DFT results

r²SCAN predicts that Ga1 In6 Mg2 (Immm, orthorhombic) has a volumetric mass density of 6.265 g/cm^3, a mean nearest-neighbour distance of 3.155 angstrom, a cell parameter a of 4.454 angstrom, a lattice constant b of 9.719 angstrom, a c-axis length of 9.885 angstrom and an average distance between Mg and its 12 nearest neighbours of 3.227 angstrom.

r²SCAN predicts that As1 Ba2 Ge2 P3 (C2, monoclinic) has a volumetric mass density of 4.589 g/cm^3, a mean nearest-neighbour distance of 2.567 angstrom, a cell parameter a of 10.78 angstrom, a lattice constant b of 7.245 angstrom, a c-axis length of 7.304 angstrom and a β (conventional cell) of 131.8 degrees.